{"formula": "the reaction CH2C(O)CHC(C)O* → CH2C(CH)O* + CCO* on Ru(0001)", "xc": "RPBE//rev-vdW-DF2", "remark": "not checked against measurements", "reaction energy (each species adsorbed separately) [eV]": -0.25}